First-principles data

| Crystal | Space group | System | Theory | Remark | Result |
|---|---|---|---|---|---|
| tetragonal AlPt3 | P4/mbm | - | MS-PBEl | - | density of electronic states g(E) within roughly 0.4 eV on either side of the Fermi level 0.519 states/eV per atom |
| Pt4Zr3 | R-3 | - | SCAN | - | density of electronic states g(E) within roughly 0.4 eV on either side of the Fermi level 0.557 states/eV per atom |
| Ga8RuU2 | P4/mmm | In substituting for Ga (site 2 of 3), 12.5% In-doped | HISS | not the ground state | density of electronic states g(E) within roughly 0.4 eV on either side of the Fermi level 0.270 states/eV per atom; spin polarisation in the vicinity of the Fermi level -13.38 %; M_tot per cell 5.697 Bohr magnetons; maximum site-projected spin moment 2.440 Bohr magnetons |
| NbB3 | C2/c | Ta substituting for Nb, 25% Ta-doped | hybrid DFT (HSE06) | - | density of electronic states g(E) within roughly 0.4 eV on either side of the Fermi level 0.187 states/eV per atom |
| RhLaPF | P4/nmm | neutral P-on-Rh antisite, supercell of 32 atoms | DFT (r2SCAN) | - | density of electronic states g(E) within roughly 0.4 eV on either side of the Fermi level 0.386 states/eV per atom |
| moncheite (PtTe2) | - | Nb substituting for Pt, 5.56% Nb-doped | MS0 | - | density of electronic states g(E) within roughly 0.4 eV on either side of the Fermi level 0.426 states/eV per atom |
| ZrHf3C4 | Pm-3m | - | r2SCAN+SOC | - | density of electronic states g(E) within roughly 0.4 eV on either side of the Fermi level 0.122 states/eV per atom |
| Mg3Y3IrZn2 | P31m | neutral C interstitial, 27-atom cell | hybrid DFT (HSE06) | - | density of electronic states g(E) within roughly 0.4 eV on either side of the Fermi level 0.650 states/eV per atom |
| Sn2NiCu3Ag2 | Pmm2 | neutral Cu-on-Sn antisite (site 1 of 2), supercell of 32 atoms | HISS | - | density of electronic states g(E) within roughly 0.4 eV on either side of the Fermi level 0.263 states/eV per atom |
| InPt2Ca2 | C2/c | Ni substituting for Pt, 25% Ni-doped | DFT (PBEsol) | - | density of electronic states g(E) within roughly 0.4 eV on either side of the Fermi level 0.432 states/eV per atom |
| SnVS3Te | P3m1 | neutral S vacancy (site 1 of 3), supercell of 24 atoms | DFT (r2SCAN) | doubtful: the run may have ended in a false, metastable or unconverged electronic or spin state | density of electronic states g(E) within roughly 0.4 eV on either side of the Fermi level 0.346 states/eV per atom; spin polarisation in the vicinity of the Fermi level 52.91 %; M_tot per cell 6.414 Bohr magnetons |
| GaCu2BaS4 | I-42m | neutral Ga-on-S antisite, supercell of 32 atoms | r2SCAN+SOC | - | density of electronic states g(E) within roughly 0.4 eV on either side of the Fermi level 0.299 states/eV per atom |